Simulation summary

Ca<sub>2</sub>PI [R-3m], -2.4% equibiaxial strain in (11-20) / PBEsol+D3(BJ) (remark: doubtful) / electron band mass: 0.41 m_0
rock-salt KCl [Fm-3m], pressure: 4 GPa / DFT-PBEsol / electron band mass: 0.41 m_0; vs observed: KCl (Fm-3m) at ambient pressure: electron mass 0.9 m_e (polaron mass, approximate, cyclotron resonance)